Calculated properties

Os2Se5 (#12) by LDA => E_f 0.28 eV per atom
BaCaAuAg (#216) by PET-OMat-S (machine-learned potential) => E_f -0.48 eV per atom
LiCuIn2Se4 (#121) by HSE => E_f -0.80 eV per atom
Sc2O3 (#12) by MACE-MPA-0+D3(BJ) (machine-learned potential) => E_f -3.71 eV per atom; vs measured: Sc2O3 (Mn2O3 type, Ia-3): formation enthalpy = -1908.6 kJ/mol (298 K)
GeSnSTe (#12) by GGA-PBEsol => E_f -0.26 eV per atom
FePdRhGe (#216) by SevenNet-0 (machine-learned potential) => E_f -0.32 eV per atom
Nb2Ru6B (Fm-3m) by SevenNet-0 (machine-learned potential) => E_f -0.24 eV per atom
TaNb3Mo4 (#47) by r2SCAN+SOC => E_f -0.15 eV per atom
Hg3Se2Te (#5) by PBEsol+SOC (remark: doubtful: it includes the strain energy of another functional's geometry) => E_f -0.17 eV per atom
MgHfRhGa (#216) by HSE => E_f -0.61 eV per atom
PtNi5Sn2 (#139) by MS0 (remark: doubtful: it includes the strain energy of another functional's geometry) => E_f -0.23 eV per atom
Rb2AsBr5 (I4mm) by PET-OMat-S (machine-learned potential) => E_f -1.27 eV per atom
CuCoP (#129) by GGA-PBEsol => E_f -0.38 eV per atom
Pt4P3N5 (#146) by rSCAN (remark: doubtful: it includes the strain energy of another functional's geometry) => E_f -0.10 eV per atom
Sn2PbSiO8 (C2/m) by GGA-PBEsol => E_f -1.71 eV per atom
Mg4HgSTe4 (#160) by GGA-PBEsol => E_f -0.76 eV per atom
CaZn2SeO6 (#146) by RPA@r2SCAN => E_f -1.65 eV per atom
Zn3Te2O (#36) by GGA-PBEsol => E_f -0.65 eV per atom
BaZnSi (P63/mmc) by optB86b-vdW => E_f -0.43 eV per atom
BaSrHgAs2 (#36) by GGA-PBEsol => E_f -0.95 eV per atom
ZrNbRuC (P-6m2) by GGA-PBEsol => E_f -0.44 eV per atom
Ir4Sb3AsSe4 (#146) by GGA-PBEsol => E_f -0.47 eV per atom
CrPb4 (#229) by MACE-MPA-0 (machine-learned potential) (remark: not the ground state) => E_f 0.36 eV per atom
LaGa3Al4 (P4/mmm) by r²SCAN => E_f -0.29 eV per atom
double perovskite Ba2ScTaO6 (#225) by GGA-PBEsol => E_f -3.30 eV per atom
WTaNbAl9 (#42) by r²SCAN => E_f -0.33 eV per atom
Ge2In2STe4 (#164) by rVV10 => E_f -0.20 eV per atom
InGa2Al2N5 (#8) by WC (remark: doubtful: it includes the strain energy of another functional's geometry) => E_f -0.96 eV per atom
AuInTe2 (#160) by GGA-PBEsol => E_f -0.15 eV per atom
Mg3SnS4 (#123) by PET-OMAD-S (machine-learned potential) => E_f -1.17 eV per atom
Ga2Al3PBi4 (R3m) by GGA-PBEsol => E_f 0.03 eV per atom
Ti6Al2As (#189) by r²SCAN => E_f -0.53 eV per atom